compound  space group  case  method  remark  result
InGaZnO4 with an amorphous structure  -  O atom (bonded to 2 In, 1 Ga and 1 Zn; 3.98 Å from the defect) at an O vacancy (charge 0; the missing O was bonded to 2 In, 1 Ga and 1 Zn; nearest metals In at 1.9 Å, Zn at 2.0 Å, Ga at 2.0 Å, In at 2.1 Å and Zn at 3.3 Å)  DFT-r2SCAN  not checked against measurements; a learned potential made the glass; with the core hole its sign may differ  initial-state O 1s core-level binding energy shift relative to the O average in the defect-free film 0.31 eV; initial-state O 1s core-level binding energy shift relative to the same atom in the defect-free structure 0.11 eV
W (wolfram)  Im-3m  aluminum atoms randomly occupying tungsten lattice sites, 6.0 per 100 lattice sites  DFT-PBEsol  -  shortest Al–Al distance 2.72 angstrom; smallest separation between any aluminum atom and its nearest tungsten neighbour 2.69 angstrom; shortest W–W distance 2.65 angstrom
charge-compensated Be-doped tetragonal Hf0.5Zr0.5O2 (P42/nmc) with Be on 3.12% of cation sites and vacancies on 1.56% of O sites  -  stress-free, one quasi-random Zr16Hf15BeO63 cell  DFT-PBEsol  not checked against measurements; the tetragonal cell is distorted, and is tetragonal only on average; the cell is held, and may deform if free  ⟨ε∞⟩ 5.26
electron-impact ion-pair formation from gas-phase TiF3Cl giving TiF3⁺ and Cl⁻  -  -  PBE0-D3(BJ)//ωB97X-D3(BJ)  not checked against measurements  thermochemical threshold Eth(0 K) 9.86 eV
H-passivated GaN(0001) (2×2) surface with N adatoms  -  reaction H* → H(g) (desorption of a radical) at a surface N adatom, 1.05 nm² cell  RPBE//r2SCAN+rVV10  not checked against measurements  E_des 4.66 eV
alpha-cristobalite SiO2 (101) surface, single silanol coverage 4.9 /nm²  -  reaction O-Hf(C5H5)(NMe2)2* + NH2 → O-Hf(C5H5)(NMe2)(NMeCH2)* + NH3 (hydrogen abstraction by a radical; following O-H* + HfCp(NMe2)3 → O-Hf(C5H5)(NMe2)2* + HNMe2; the grafted Hf is bonded to one O of the surface), 1.63 nm² cell  transition-state theory on r2SCAN+rVV10  not checked against measurements; depends on whether the radical takes a hydrogen bond  log10 of the reaction rate per free site in s⁻¹ from the gas at 1 Torr and 100 °C 5.0; log10 of the reaction rate per free site in s⁻¹ from the gas at 1 Torr and 200 °C 4.6; log10 of the reaction rate per free site in s⁻¹ from the gas at 1 Torr and 300 °C 4.4; log10 of the reaction rate per free site in s⁻¹ from the gas at 1 Torr and 400 °C 4.2
180°-twisted SnS2 bilayer shifted halfway from AbC AcB to AbC BaC stacking  -  under a vertical pressure of 1 GPa, sites lettered from the bottom, anions in capitals  r2SCAN+rVV10  not checked against measurements  relative stacking energy (enthalpy) with AbC AcB set to zero 25.48 meV per unit cell; perpendicular distance between facing atomic planes of neighbouring layers 3.028 angstrom
HfO2 on SiO2 (both amorphous)  -  Si atom (bonded to 4 O at 1.58 to 1.64 Å; 5.3 Å into the amorphous SiO2 from the interface) in a stack  PBEsol ΔSCF on HSE06 geometries  atoms' shifts narrowly missed their lab check; one small model of the interface; the frozen core made Si's shifts 12% too large in test molecules  Si 2p core-electron binding energy shift (ΔCEBE), with the a-SiO2 interior average set to zero 0.00 eV; initial-state Si 2p CLS (vs. a-SiO2 interior average) 0.00 eV; Si 2p binding-energy shift due to final-state effects (reference: average line inside the amorphous SiO2 film) 0.00 eV
Al/Co-terminated CoAl(110) slab with adsorbed Al(iPr-amd)I2  -  iPr-amd: N,N'-diisopropylacetamidinate  RPBE//rev-vdW-DF2  the same calculation in rev-vdW-DF2 missed its lab check on binding energies; an adsorbate has partly split  free energy of adsorption with harmonic vibrational contributions at 200 °C and 10 Pa 0.05 eV; free energy of adsorption with harmonic vibrational contributions at 300 °C and 10 Pa 0.36 eV; free energy of adsorption with harmonic vibrational contributions at 400 °C and 10 Pa 0.67 eV
cubic diamond (carbon)  -  Zr_C, charge 0, atom: C with 4 C at 1.53 to 1.59 Å and 1 Zr at 2.58 Å, 2.6 Å from the defect  r2SCAN ΔSCF  such values missed their lab check  C 1s core-electron binding energy shift (ΔCEBE) relative to the pristine lattice 0.52 eV; C 1s initial-state CLS vs. defect-free bulk 0.68 eV; screening contribution to the C 1s binding-energy shift with respect to the pristine crystal -0.16 eV
monoclinic (P21/c) Hf0.5Zr0.5O2 with Yb on 6.25% of the cation sites and compensating vacancies on 1.56% of the O sites  -  stress-free, one quasi-random Hf15Zr15Yb2O63 cell  HSE06 on r2SCAN+rVV10 geometries  not checked against measurements  ΔE relative to the polar Pca2_1 phase -57.7 meV per formula unit
chd adsorbed on Si-terminated TiSi(210) (axes b < c < a)  -  chd: 1,3-cyclohexadiene  r2SCAN+rVV10//rev-vdW-DF2  the same calculation in rev-vdW-DF2 missed its lab check  adsorption energy ΔE_ads (exothermic negative) -1.26 eV; formation energy relative to CH4(g) and H2(g) 6.14 eV